Simulation summary

Ca2IrAgC (P4/mmm) by HSEsol => cell volume per atom 19.8 Å3/atom
Lu2IrNi3 (R-3m) by HSE => lowest zone-centre optic mode frequency (negative when imaginary) 84.55 1/cm
Ba2ZrSnN4 (I-4) by PET-OMAD-S (machine-learned potential) => cell volume per atom 18.8 Å3/atom
CuCNSe (P63mc) by r2SCAN+D3(BJ) => orientationally averaged effective hole mass (harmonic average) 0.566 m_0
LaCu2In3 (P6/mmm) by DFT-LDA => cell volume per atom 20.3 Å3/atom
Pt2Cl5F3 (Cm) by GW (G0W0@r2SCAN) => calculated direct band gap 2.292 eV
Al4NAs3 (Amm2), +3% biaxial strain in the (010) plane, other dimensions held by GFN1-xTB (tight binding) (remark: doubtful: it relaxed to a cell whose proportions differ from the given one's by over 8%) => E(ε) − E(0) 10.57 meV per atom, mean in-plane normal stress in the tension-positive convention 2.812 GPa
SrPtAs (P-6m2) by PBEsol+SOC => density of states within about 0.2 eV of the Fermi energy 0.524 states/eV per atom, mean Fermi speed 5.526 10⁵ m/s
SbSeCl (P63mc) by rev-vdW-DF2 => lowest zone-centre optic mode frequency (negative when imaginary) 23.51 1/cm
pyrite-type GeN2 (Pa-3), +1.5% biaxial strain in the (001) plane, other dimensions held by r2SCAN-L => E(ε) − E(0) 6.149 meV per atom, mean in-plane normal stress in the tension-positive convention 8.394 GPa
Mg3BN3 (P4/mmm), -1% biaxial strain in the (001) plane by r²SCAN => a-axis length 3.046 angstrom, lattice constant c 7.876 angstrom, density ρ 2.857 g/cm^3, mean nearest-neighbour distance 1.749 angstrom, min. N–1NN distance 1.339 angstrom, maximum first-shell bond length around nitrogen 2.154 angstrom [expt.: Mg3BN3 (hexagonal, Mg3BN3(I), low-pressure phase, P63/mmc): density 2.4 g/cm³ (calculated from lattice parameters)]
In2GaP2As (I-4m2), +3% biaxial strain in the (001) plane by HSE => calculated E_gap 1.03 eV
Pd3Ni3Cu2AuIn3 (P-1) by r²SCAN => density ρ 11.01 g/cm^3, mean nearest-neighbour distance 2.663 angstrom, a-axis length 5.417 angstrom, b lattice parameter 5.464 angstrom, lattice constant c 6.724 angstrom, average distance from Au to its 12 nearest neighbors 2.772 angstrom
Au3AgZn2 (P4/mmm) by mBEEF => density of states within about 0.4 eV of the Fermi energy 0.246 states/eV per atom
LuTlS2 (R-3m) by DFT-LDA => cell volume per atom 23.1 Å3/atom
Mg2NiAu (Fm-3m) by HSE => calculated E_gap 0.00 eV